## Mg2ZrSiO6 in R3
GGA-PBEsol results
CBM effective mass: 0.77 m₀

## 4H-silicon carbide, P63mc starting geometry
GGA-PBEsol results
isotropic shear modulus μ (Hill approximation): 186.0 GPa
isotropic Young's modulus in the Voigt–Reuss–Hill (VRH) scheme: 436.1 GPa
elastic stiffness coefficient c11: 496.8 GPa
elastic stiffness coefficient c12: 113.6 GPa
elastic stiffness coefficient c13: 57.29 GPa
observed: Young's modulus 480 GPa (4H, single crystal, 298 K, p-type layer, doubly-clamped beams, resonant beam frequency), C11 507 GPa (4H, single crystal, Brillouin scattering), C12 95 GPa (hexagonal (4H, 6H), single crystal, one value given for both 4H and 6H), C13 56 GPa (hexagonal (4H, 6H), single crystal, one value given for both 4H and 6H); SiC (α, P63mc): shear modulus 178 GPa (ceramic, 298 K, sintered)